r2SCAN ΔSCF on HSE06 geometries predicts that a Hf atom (bonded to 7 O at 2.02 to 2.36 Å; 1.7 Å from the defect's centre; 0.6 Å into the amorphous HfO2 from the interface) at an O vacancy (charge +2; 0.5 Å into the amorphous HfO2 from the interface) in a stack of amorphous HfO2/amorphous Al2O3 heterostructure (remark: atoms' shifts narrowly missed their lab check; one small model of the interface; includes a wider rearrangement of the stack; atoms move off their sites; the frozen core made Hf's shifts 21% too large in test molecules) has a ΔEB(Hf 4f) relative to the same atom in the defect-free system of 0.14 eV.
PBEsol ΔSCF on r2SCAN geometries gives La on Hf's site next to interstitial Li in monoclinic HfO2 (P21/c) (charge 0, atom: Hf with 7 O at 2.00 to 2.40 Å and 1 Li at 2.50 Å, 2.5 Å from the defect) (remark: such values missed their lab check, which had only other elements; the frozen core may make Hf's shifts 10 to 20% too large) a Hf 4f BE shift vs. pristine crystal of -0.11 eV.